DFT results

Compound, Space group, System, Functional, Remark, Result
the transition state of the gas-phase abstraction WH2Cp2 + CH3 → WHCp2 + CH4, -, doublet path, ωB97X-D3(BJ), -, absolute frequency of the imaginary mode 286 1/cm; Hirshfeld partial charge summed over the first reactant's atoms 0.03 e; integrated spin density on the atoms of reactant 1 0.21
gas-phase dissociative ionization e⁻ + GeMe(OH)2 → GeMe(OH) + OH⁺ + 2 e⁻, -, -, B2GP-PLYP-D3(BJ)//ωB97X-D3(BJ), not checked against measurements, thermochemical onset at 0 K 15.68 eV
amorphous oxide of In and Zn in the atomic ratio 1:1, -, "11 O atoms (those within 4 Å of the defect) at an O vacancy holding one H (charge +1; as H on metal; the missing O was bonded to 2 In and 1 Zn; nearest metals Zn at 1.9 Å, In at 1.9 Å, In at 2.1 Å, Zn at 3.4 Å and Zn at 3.5 Å)", DFT-r2SCAN, "not checked against measurements; a learned potential made the glass; without the cell's charged background, about 0.2 eV higher per unit of positive charge", average defect-induced change in the initial-state O 1s binding energy of the same atoms 0.19 eV
InGaZnO₄, P2/m, "Al_Zn-Oᵢ associate, Ga and Zn ordered in rows, charge 0, spin 1/2, about C1 symmetry, nucleus: Ga with 5 O at 1.82 to 2.18 Å, 1.82 Å from the atom with the most spin", DFT-HSE06, this charge is never the stable one, ⁶⁹Ga nuclear quadrupole coupling eQV_zz/h -38.2 MHz; nuclear quadrupole coupling asymmetry η 0.43; spin density integrated over the atom's Voronoi cell -0.006 electrons; PAW-sphere s spin population of the atom -0.004 electrons; p contribution to the site's PAW-sphere spin magnetisation -0.006 electrons; d-orbital spin population in the atom's PAW sphere 0.002 electrons
aq. reaction producing CH₃COOH + Ge(SiH₃)(OSiH₃)₃ from CH₃C(O)OOH + Ge(SiH₃)₂(OSiH₃)₂, -, "1 molar in pure water, molecules treated as undissociated, explicit solvent omitted", ωB97M-V/C-PCM//B3LYP-D4, checked against only a few measurements, free energy of reaction ΔG_r (T = 25 °C) -459.3 kJ/mol
non-crystalline SiO₂ with 4.1 surface OH groups per square nanometer, -, "reaction O-H* + SiH3(NSi2H6) → O-SiH3* + disilazane, 1.45 nm² periodic slab model", r2SCAN+rVV10, one patch of a glass that a learned potential made; the slab has a lower form, d_TS(H–N) of the bond formed in the reaction 1.04 Å; d_TS(Si–O) of the bond formed in the reaction 2.31 Å; d_TS(H–O) of the bond formed in the reaction 1.17 Å; O-H interatomic distance at the TS geometry (shorter of two bonds broken in the reaction) 1.22 Å; oxygen–hydrogen distance in the transition state for the longer of the two such bonds broken in the reaction 1.85 Å; d_TS(Si–N) of the bond cleaved in the reaction 1.86 Å
As substituting for Si at the coincidence interface of Si-terminated CoSi2(111) with two sheets of graphene, -, "most stable site, one solute atom per 1.10 nm², matched at 3:7 surface cells, rotated by 10.9°, graphene strained by 0.1% and 0.1%", r2SCAN+rVV10, "an idealized interface, with no sites tried inside the graphene", shortest As–Co interatomic distance involving the solute 2.32 Å; shortest As–Si interatomic distance involving the solute 2.73 Å; As solute charge from Bader analysis -0.15 e; Voronoi volume V_V of solute As 20.1 Å^3
the gas-phase protolysis AlH(CH3)2 + HCl → AlH(CH3)Cl + CH4, -, -, PBE0-D3(BJ)//ωB97X-D3(BJ), -, enthalpy of reaction at 298 K -168.5 kJ/mol
MoO₂Cl₂* + H* → MoO₂Cl* + HCl* on Mo(110), -, -, harmonic transition-state theory on rev-vdW-DF2, "this method missed its lab check on barriers; probably too high; only an estimate, as no saddle converged", "log10 of the forward rate constant in site⁻¹ s⁻¹ at 200 °C and unit coverages -11.3; log10 of the forward rate constant in site⁻¹ s⁻¹ at 300 °C and unit coverages -6.7; log10 of the forward rate constant in site⁻¹ s⁻¹ at 400 °C and unit coverages -3.4; log10 of the reverse rate constant in s⁻¹ at 300 °C, per site at unit coverages 10.2"
clean ruthenium (0001) surface, -, "reaction Ru(chd)(CO)3 → C9H7O3Ru* + H* (by C-H scission; Ru(chd)(CO)3 = tricarbonyl(1,3-cyclohexadiene)ruthenium) at a full inhibitor layer of 3-hexyne (bound by hexyne → C6H9* + ½ H2; 3.2 per nm²), less one molecule per cell,, 1.57 nm² surface unit cell, gas-phase pressure of 10 Pa", transition-state theory on optB88-vdW//r2SCAN+rVV10, not checked against measurements; with estimated vibrations, "log10 k_fwd (k_fwd in s⁻¹, adsorbed reactant) at 250 °C -2.3"
interstitial Ru in amorphous HfAl₂O₅, -, "charge state q = +1, lowest-energy site per supercell, averaged over supercells", DFT-r2SCAN, this method missed its lab check; a learned potential made the glass, first-neighbour distance of the Ru atom 1.97 Å
am-Al₂O₃ with a surface F concentration of 7.2 at./nm², -, "O atom (bonded to 2 H, and to Al of the surface; donating an H bond to F) of intact adsorbed H2O, coverage = 0.90/nm2", HSE06 ΔSCF on r2SCAN+rVV10 geometries, "not checked against measurements; one small patch, and a learned potential made the glass; the surface is metastable, as it has a lower form; a bond of the surface opens", O 1s chemical shift referenced to the oxygen atom bonded to 2 H in the free H₂O molecule 1.83 eV
ligand redistribution SiH₂I₂(g) + Al(C₂H₅)₃(g) → SiHI₂CH₂CH₃(g) + AlH(C₂H₅)₂(g), -, -, transition-state theory with Eckart tunneling on r2SCAN-D4//ωB97X-D3(BJ), not checked against measurements, log10 k_HPL at 100 °C (k in cm³/molecule/s) -23.3; log10 k_HPL at 200 °C (k in cm³/molecule/s) -21.9; log10 k_HPL at 300 °C (k in cm³/molecule/s) -20.9; log10 k_HPL at 400 °C (k in cm³/molecule/s) -20.2
the gas-phase ion-pair formation e⁻ + VOCl → VO⁺ + Cl⁻ + e⁻, -, -, r2SCAN-D4//ωB97X-D3(BJ), not checked against measurements, thermochemical onset at 0 K 8.30 eV
HfCl₄ on AlN(10-10) where each outermost Al holds one NH₂ and each outermost N holds one H, -, "molecular adsorption, coverage 1.08 nm⁻²", r2SCAN+rVV10, -, energy cost of deforming the surface to its adsorbed geometry 1.20 eV; deformation energy of the adsorbate 1.13 eV; interaction energy between the deformed adsorbate and the deformed surface -4.58 eV; E_c^nl contribution to E_ads -0.51 eV; adsorption ΔZPE 0.02 eV; maximum adsorbate vibrational wavenumber (harmonic approximation) 350 1/cm
Ta3N5, Cmcm, "Zn on Ta's site, on the 8f site with 6 N neighbours at a mean 2.09 Å", DFT-r2SCAN, this charge state isn't settled, "d_min(Zn–N), q = +1 1.94 Å; Zn off-site displacement, q = +1 0.25 Å; d_min(Zn–N), q = 0 1.94 Å; Zn off-site displacement, q = 0 0.24 Å"